Simulation summary

| compound | space group | method | calculated energy gap [eV] |
|---|---|---|---|
| Zr2Ta2NbCo | C2/m, No. 12 | LDA (VWN) | 0.00 |